Computed values

## diamond cubic Si (Fd-3m), H on Si's site, charge +1, H relaxed off the site, like an interstitial beside a vacancy, no free-carrier scattering, 1e20 defects/cm³, 300 K, relaxation-time approximation
PBEsol (partly with r2SCAN force constants) + T-matrix and Boltzmann transport results
remark: the same calculation in r2SCAN missed its lab check on dopants that give free carriers; from a small supercell, whose images affect the defect strongly; rough, as an atom is too loosely held to be harmonic; sensitive to a small gap between the defect's levels
vibrational frequency below which modes carry 50% of the phonon heat flux: 3.7 THz
phonon MFP at 50% thermal conductivity accumulation: 28 nm

## indium gallium zinc oxide (R3m), F interstitial, ordered model, charge -1, no free-carrier scattering, 1e20 defects/cm³, 300 K, relaxation-time approximation
HSE06 (partly with r2SCAN force constants) + T-matrix and Boltzmann transport results
remark: the same calculation in r2SCAN missed its lab check on dopants that give free carriers; the defect's scattering is probably a little low; the real, disordered material conducts heat much less well
vibrational frequency below which modes carry 50% of the phonon heat flux: 1.5 THz
phonon MFP at 50% thermal conductivity accumulation: 220 nm

## cubic BAs (F-43m), P on B's site, neutral, 1e20 defects/cm³, 300 K, relaxation-time approximation
r2SCAN + T-matrix and Boltzmann transport results
remark: this method missed its lab check; rough, as its electronic state depends on the k-points
vibrational frequency below which modes carry 50% of the phonon heat flux: 4.4 THz
phonon MFP at 50% thermal conductivity accumulation: 110 nm

## diamond (carbon), La on a lattice site, charge +1, no free-carrier scattering, 1e20 defects/cm³, 300 K, relaxation-time approximation
PBEsol (partly with r2SCAN force constants) + T-matrix and Boltzmann transport results
remark: the same calculation in r2SCAN missed its lab check on dopants that give free carriers; from a small supercell, whose images affect the defect strongly
vibrational frequency below which modes carry 50% of the phonon heat flux: 12 THz
phonon MFP at 50% thermal conductivity accumulation: 110 nm